Calculated properties

LaScGa2 [Fm-3m], neutral missing gallium atom, 32-atom supercell, elemental reference states by GGA-PBEsol (remark: doubtful) => defect formation energy 1.58 eV